First-principles data

[HSE06 on r2SCAN geometries] amorphous In-Ga oxide (In:Ga = 1:2), Ga atom (bonded to 4 O at 1.79 to 1.92 Å), defect-free, quenched sample 4 (remark: such values missed their lab check; a learned potential made the glass): quadrupole coupling C_Q of ⁷¹Ga = -25.2 MHz